DFT results

cubic BAs, phosphorus atom occupying a boron lattice site, net charge: +1, unpaired electrons: 1
functional: DFT (r2SCAN)
remark: rough, as its electronic state depends on the k-points
displacement of P from the lattice site: 0.05 Å

rutile GeO<sub>2</sub>, phosphorus atom occupying a germanium lattice site, defect charge of +1
functional: DFT (r2SCAN)
displacement of P from the lattice site: 0.00 Å

α-Al2O3 (R-3c), P on O's site, charge -1
functional: DFT (r2SCAN)
displacement of P from the lattice site: 0.13 Å

MgO (Fm-3m), P on O's site, neutral, 1 unpaired electron
functional: DFT (r2SCAN)
displacement of P from the lattice site: 0.00 Å

AlN, phosphorus atom occupying a nitrogen lattice site, net charge: +1, unpaired electrons: 1
functional: DFT (r2SCAN)
displacement of P from the lattice site: 0.05 Å